Simulation summary

When the band of the Hf-Cl stretch of Cl bonded to Hf (mixed with the motion of the slab's own bonds; 3 modes per cell) at the reacting site after the step Al-O-H* + HfCl4 → Al-O-HfCl3* + HCl (earlier: AlMe3 monomer binds at O-H and loses Me as CH4, then H2O replaces the grafted group's Me with OH, releasing CH4 (twice)) on α-cristobalite SiO2(101) with 4.9 single silanols per nm² (1.6 nm² cell) is calculated with r2SCAN+rVV10 (remark: the product may have lower forms; less sure, as it couples to atoms that were held), the share of the assigned vibration in the band is 57 %.